First-principles data

MACE-MPA-0 (machine-learned potential) predicts that Bi2SbTe2S in P-3m1, no. 164 has a min. optical phonon freq. at Γ (imag. as negative) of 38.50 1/cm.
r2SCAN gives AgZnCrF6 in P42nm a net spin moment of 0.3 μ_B/atom.
PBE predicts that Ge2Si in C2/m (+1% biaxial strain in the (001) plane) has a V/N of 23 Å³/atom.
MACE-MPA-0 (machine-learned potential) predicts that Cu2Ni in Fm-3m, no. 225 has a V/N of 14 Å³/atom.